{"compound": "LaPd3Sb2", "space_group": "C2/m", "method": "r²SCAN", "mean Bader charge (La) [e]": 1.61, "mean Bader charge (Pd) [e]": -0.49, "mean Bader charge (Sb) [e]": -0.07}
{"compound": "RbNaMoF6 (rubidium sodium molybdenum fluoride)", "space_group": "P-31c", "method": "r2SCAN+U", "mean Bader charge (Rb) [e]": 0.94, "mean Bader charge (Na) [e]": 0.91, "mean Bader charge (Mo) [e]": 2.62, "mean Bader charge (F) [e]": -0.74}
{"compound": "HfZr2Fe4As4 (hafnium zirconium iron arsenide)", "space_group": "Pm", "method": "r²SCAN", "mean Bader charge (Hf) [e]": 1.58, "mean Bader charge (Zr) [e]": 1.48, "mean Bader charge (Fe) [e]": 0.14, "mean Bader charge (As) [e]": -1.27}
{"compound": "intermetallic Y3Pd5Ag", "space_group": "P6_3/mcm", "method": "r²SCAN", "mean Bader charge (Y) [e]": 1.75, "mean Bader charge (Pd) [e]": -0.99, "mean Bader charge (Ag) [e]": -0.30}
{"compound": "VFe3Si2", "space_group": "P-3m1", "method": "r²SCAN", "mean Bader charge (V) [e]": 1.05, "mean Bader charge (Fe) [e]": -0.44, "mean Bader charge (Si) [e]": 0.13}
{"compound": "Cu10ZnAl6", "space_group": "P-31m", "method": "r²SCAN", "mean Bader charge (Cu) [e]": -0.85, "mean Bader charge (Zn) [e]": -0.54, "mean Bader charge (Al) [e]": 1.51}
{"compound": "Ac2SeF4", "space_group": "R-3m", "method": "r²SCAN", "mean Bader charge (Ac) [e]": 2.37, "mean Bader charge (Se) [e]": -1.38, "mean Bader charge (F) [e]": -0.84}
{"compound": "intermetallic Ti4Pd2Zn", "space_group": "R-3m", "method": "r²SCAN", "mean Bader charge (Ti) [e]": 0.74, "mean Bader charge (Pd) [e]": -1.41, "mean Bader charge (Zn) [e]": -0.14}
{"compound": "CaSn(PO4)2", "space_group": "P-3", "method": "r²SCAN", "mean Bader charge (Ca) [e]": 1.72, "mean Bader charge (Sn) [e]": 2.74, "mean Bader charge (P) [e]": 3.89, "mean Bader charge (O) [e]": -1.53}
{"compound": "Ba2Ag2SeSF2", "space_group": "P4mm", "method": "r²SCAN", "mean Bader charge (Ag) [e]": 0.28, "mean Bader charge (Ba) [e]": 1.60, "mean Bader charge (Se) [e]": -0.98, "mean Bader charge (S) [e]": -1.06, "mean Bader charge (F) [e]": -0.85}
{"compound": "Pt2InTe3 (platinum indium telluride)", "space_group": "P-3m1", "method": "r2SCAN+rVV10", "mean Bader charge (Pt) [e]": -0.59, "mean Bader charge (In) [e]": 0.70, "mean Bader charge (Te) [e]": 0.16}
{"compound": "Tl2TiI4Cl2", "space_group": "C2/m", "method": "r2SCAN+rVV10", "mean Bader charge (Tl) [e]": 0.67, "mean Bader charge (Ti) [e]": 1.87, "mean Bader charge (I) [e]": -0.49, "mean Bader charge (Cl) [e]": -0.62}
{"compound": "intermetallic Cu5Au2Ga", "space_group": "I4/mmm", "method": "r²SCAN", "mean Bader charge (Cu) [e]": 0.12, "mean Bader charge (Au) [e]": -0.44, "mean Bader charge (Ga) [e]": 0.30}
{"compound": "RaVSi2O7", "space_group": "I4/mmm", "method": "r2SCAN+U", "mean Bader charge (Ra) [e]": 1.73, "mean Bader charge (V) [e]": 2.12, "mean Bader charge (Si) [e]": 3.34, "mean Bader charge (O) [e]": -1.51}
{"compound": "Pd7Cu2Au3", "space_group": "Fmmm", "method": "r²SCAN", "mean Bader charge (Pd) [e]": -0.01, "mean Bader charge (Cu) [e]": 0.38, "mean Bader charge (Au) [e]": -0.22}
{"compound": "intermetallic SrZrNi10", "space_group": "Pmmm", "method": "r²SCAN", "mean Bader charge (Sr) [e]": 1.29, "mean Bader charge (Zr) [e]": 1.78, "mean Bader charge (Ni) [e]": -0.31}